Computed values

formula	symmetry	system	method	remark	result
ordered Mg₀.₅Cd₀.₅Te	#123	-	PBEsol	-	density of states within about 0.2 eV of the Fermi level 0.332 states/eV per atom; mean Fermi velocity 4.144 10⁵ m/s; shear modulus (Hill average) 25.17 GPa; Young's modulus (Hill average) 65.31 GPa; elastic constant C11 84.61 GPa; elastic constant C12 44.46 GPa
TiTe₃	#123	-	r2SCAN	-	density of states within about 0.2 eV of the Fermi level 0.488 states/eV per atom; spin polarisation near the Fermi level 47.05 %; largest spin moment on one atom 1.644 μB
Cu₂PdF₅	#12	-	r2SCAN	doubtful: the average over energy may be far from the value at the Fermi level itself, and can even change the other way	density of states within about 0.2 eV of the Fermi level 0.432 states/eV per atom
CaBa₂N₂	#139	-	PBEsol	-	density of states within about 0.2 eV of the Fermi level 0.893 states/eV per atom
Al₄NiCo₂Ru	#123	-2.4% isotropic strain within the (100) plane	r2SCAN	-	density of states within about 0.2 eV of the Fermi level 0.327 states/eV per atom; spin polarisation near the Fermi level 18.33 %; largest spin moment on one atom 0.573 μB
SnRe₂S₆	#156	-	r2SCAN	-	density of states within about 0.2 eV of the Fermi level 0.419 states/eV per atom
La₃B₂C₂N₂	#12	-	AM05	-	density of states within about 0.2 eV of the Fermi level 0.225 states/eV per atom
ordered Hf₀.₅Ti₂.₅Sn₂	#83	-	HSE06	-	density of states within about 0.2 eV of the Fermi level 0.567 states/eV per atom
rutile VO₂	#136	-	LDA+U	-	density of states within about 0.2 eV of the Fermi level 0.104 states/eV per atom; spin polarisation near the Fermi level 100 %; largest spin moment on one atom 1.052 μB
MnFe2MgN	P4/mmm	-	LDA+SOC	-	density of states within about 0.2 eV of the Fermi level 0.970 states/eV per atom; largest spin moment on one atom 1.392 μB; largest orbital moment on one atom, in size 0.037 μB
Ag₃Pt	#139	-	HSE12+SOC	-	density of states within about 0.2 eV of the Fermi level 0.226 states/eV per atom; mean Fermi velocity 11.52 10⁵ m/s
ZrY₂P₃	#164	-	HSEsol	-	density of states within about 0.2 eV of the Fermi level 0.222 states/eV per atom
Ti2RuNi2Ag5	P4/mmm	-	PBEsol	-	density of states within about 0.2 eV of the Fermi level 1.026 states/eV per atom; spin polarisation near the Fermi level -8.97 %; shear modulus (Hill average) 52.64 GPa; Young's modulus (Hill average) 140.7 GPa; elastic constant C11 208.5 GPa; elastic constant C12 96.08 GPa
Al₃Rh₂Fe	#123	+1.8% [100]/[001] shear strain	LDA	-	density of states within about 0.2 eV of the Fermi level 0.543 states/eV per atom
CrW₂V₅	#139	at 6 GPa	r2SCAN	-	density of states within about 0.2 eV of the Fermi level 1.060 states/eV per atom
Sr2RhCoSi2	P-4m2	+2.4% biaxial strain in the (001) plane	r2SCAN	-	density of states within about 0.2 eV of the Fermi level 0.543 states/eV per atom; mean in-plane stress, positive in tension 3.249 GPa